Calculated properties

Compound; Method; Interfacial spacing d [Å]
In(101) on Li-ended LiAlO2(101) (γ-LiAlO2 structure); r2SCAN+rVV10; 1.89
Tl(0001)/rutile-structured SnO2(110) interface; r2SCAN+rVV10; 1.90
Ta(110)/rock salt-structured LiCl(001) interface; r2SCAN+rVV10; 2.02
W(110)/ZrO2(111) (baddeleyite type) interface; r2SCAN+rVV10; 1.54
Ru(0001)/rock salt-structured CaO(001) interface; r2SCAN+rVV10; 2.57
Mo(110) on BaWO4(001) (scheelite structure); r2SCAN+rVV10; 1.47
Pd(111)/Al2O3(01−12) (corundum type) interface; r2SCAN+rVV10; 2.07
Ir(111)/ZrO2(110) (polar orthorhombic hafnia type) interface; r2SCAN+rVV10; 2.08
Cr(110) on K-ended KMgF3(001) (cubic perovskite structure); r2SCAN+rVV10; 2.76
Zr(0001)/fluorite-structured CaF2(111) interface; r2SCAN+rVV10; 2.45
W(110)/scheelite-structured PbWO4(101) interface; r2SCAN+rVV10; 2.12
Cu3Au(111)/scheelite-structured CaWO4(001) interface; r2SCAN+rVV10; 2.42
Cu(001)/orthorhombic perovskite-structured NaTaO3(010) interface; r2SCAN+rVV10; 2.17
Au(001)/matlockite-structured BiOCl(001) interface; r2SCAN+rVV10; 2.95
Rh(111)/TiO2(100) (rutile type) interface; r2SCAN+rVV10; 1.97
Mo(110)/SiO2(0001) (quartz type) interface; r2SCAN+rVV10; 3.07
Ni(111) on HfO2(100) (polar orthorhombic hafnia structure); r2SCAN+rVV10; 1.64
CuZn(110) on BaO-ended BaTiO3(001) (cubic perovskite structure); r2SCAN+rVV10; 2.88
Rh(111)/rhombohedral perovskite-structured LaAlO3(11−20) interface; r2SCAN+rVV10; 1.96
Ti(0001)/fluorite-structured BaF2(111) interface; r2SCAN+rVV10; 1.53
Ru(0001)/delafossite-structured CuAlO2(01−12) interface; r2SCAN+rVV10; 2.07
Cu(111)/olivine-structured Mg2SiO4(100) interface; r2SCAN+rVV10; 2.19
Cu(111)/β-NaFeO2-structured LiGaO2(010) interface; r2SCAN+rVV10; 1.79
Pt3Sn(111) on SnO2(100) (rutile structure); r2SCAN+rVV10; 1.98